First-principles data

monoclinic WMg2Li3O6 in C2/m by r²SCAN+U => hole effective mass along [010] 7.3 m_e, m_h at 14° to the (100) plane normal 28 m_e
Y4CuO7 in C2/m by r2SCAN => hole effective mass along [010] 0.32 m_e, hole mass 21° off the c-axis 46 m_e